H-covered diamond(111), neutral N atom on C's site, in-plane supercell area of 0.88 nm² | rev-vdW-DF2//r2SCAN+rVV10 (remark: r2SCAN+rVV10 missed its lab check; a carrier lies partly on the slab's underside; a state is metallic, and so sensitive to the k-mesh; includes a rearrangement of the surface; may include the trapping of the dopant's carrier) | segregation energy from the eighth atomic layer to the second atomic layer (negative if favourable) -0.11 eV | segregation energy from the eighth atomic layer to the third atomic layer (negative if favourable) -0.42 eV